2D α-In2Se3-like AlInSSe2 with the bottom-to-top atomic sequence Se-Al-S-In-Se, reversed state with the fourfold cation uppermost, in-plane lattice held at the polar value, polar state having the fourfold cation beneath / r²SCAN+rVV10 (remark: not checked against measurements) / Al-Se distance (Al with 6 neighbors): 2.52 Å / Al-S distance (Al with 6 neighbors): 2.66 Å / In-S distance (In with 4 neighbors): 2.40 Å / In-Se distance (In with 4 neighbors): 2.60 Å